DFT results

Compound & Space group & Case & Functional & Result \\
\hline
GeAs$_{2}$STe$_{3}$ & R3m & on the lattice of GeSb2STe3 & rev-vdW-DF2 & mean nearest-neighbour distance 2.834 Å; As-site bond length averaged over the 6 nearest neighbours 2.917 Å \\
MnNi$_{4}$Co$_{5}$ & P3m1 & +3% uniaxial strain along [1-100], other dimensions held & DFT (PBEsol) & mean nearest-neighbour distance 2.432 Å; minimum first-shell distance around Co 2.384 Å; longest Co–X distance (X = first-shell neighbor) 2.506 Å \\
GeSi7 & Pm & +1.5% shear strain between [010] and [100] & DFT (PBEsol) & mean nearest-neighbour distance 2.351 Å; minimum first-shell distance around Si 2.339 Å; longest Si–X distance (X = first-shell neighbor) 2.406 Å \\
HfZrNbN$_{3}$ & I4mm & +1.6% biaxial strain in the (001) plane, other dimensions held & DFT (PBEsol) & mean nearest-neighbour distance 2.210 Å; minimum first-shell distance around N 2.147 Å; longest N–X distance (X = first-shell neighbor) 2.339 Å \\
silicon(IV) oxide & Ima2 & -3.6% biaxial strain in the (001) plane, other dimensions held & DFT (PBEsol) & mean nearest-neighbour distance 1.611 Å; minimum first-shell distance around O 1.602 Å; longest O–X distance (X = first-shell neighbor) 1.626 Å \\
SbNbTe$_{4}$ & P-6m2 & +2.4% uniaxial strain along [1-100], other dimensions held & PBE+D3(BJ) & mean nearest-neighbour distance 2.910 Å; minimum first-shell distance around Nb 2.802 Å; longest Nb–X distance (X = first-shell neighbor) 2.818 Å \\
WNbO$_{4}$ & Cmmm & on the lattice of WTiO4 & DFT (PBE) & mean nearest-neighbour distance 1.964 Å; Nb-site bond length averaged over the 6 nearest neighbours 2.022 Å \\
Na6PBi & R-3m & +3.6% biaxial strain in the (0001) plane, other dimensions held & DFT (PBEsol) & mean nearest-neighbour distance 3.065 Å; minimum first-shell distance around Na 2.843 Å; longest Na–X distance (X = first-shell neighbor) 3.882 Å \\
WSTe & P-6m2 & on the lattice of ReSTe & rev-vdW-DF2 & mean nearest-neighbour distance 2.583 Å; W-site bond length averaged over the 6 nearest neighbours 2.583 Å \\
V$_{2}$W$_{5}$N$_{7}$ & Amm2 & +3% shear strain between [010] and [001] & DFT (PBE) & mean nearest-neighbour distance 2.146 Å; minimum first-shell distance around V 2.135 Å; longest V–X distance (X = first-shell neighbor) 2.167 Å \\
CdSn$_{3}$O$_{4}$ & - & free-standing 2D crystal & r2SCAN meta-GGA & mean nearest-neighbour distance 2.164 Å; vertical distance between the top and bottom atoms 2.280 Å; lattice parameter along the a axis 4.176 Å; length of lattice vector b 7.240 Å; Cd-site bond length averaged over the 4 nearest neighbours 2.197 Å \\
ordered GeZr$_{0.5}$Hf$_{0.5}$O$_{3}$ & P4/mmm & on the lattice of Ge2ZrTiO6 & DFT (PBEsol) & mean nearest-neighbour distance 2.146 Å; Hf-site bond length averaged over the 6 nearest neighbours 1.985 Å \\
inverse perovskite barium lithium fluoride & - & +1.5% shear strain between [110] and [001] & DFT (PBEsol) & mean nearest-neighbour distance 2.138 Å; minimum first-shell distance around F 1.977 Å; longest F–X distance (X = first-shell neighbor) 1.977 Å \\
gallium monosulfide & - & free-standing 2D crystal & DFT (PBE) & mean nearest-neighbour distance 2.358 Å; vertical distance between the top and bottom atoms 4.644 Å; lattice parameter along the a axis 3.624 Å; S-site bond length averaged over the 3 nearest neighbours 2.358 Å \\
alpha-quartz beryllium difluoride & P3$_{1}$21 & +2.25% shear strain between [11-20] and [0001] & DFT (PBE) & mean nearest-neighbour distance 1.563 Å; minimum first-shell distance around F 1.560 Å; longest F–X distance (X = first-shell neighbor) 1.569 Å \\
ordered GaP$_{0.25}$As$_{0.75}$ & Amm2 & on the lattice of Al4PAs3 & DFT (PBEsol) & mean nearest-neighbour distance 2.413 Å; Ga-site bond length averaged over the 4 nearest neighbours 2.435 Å \\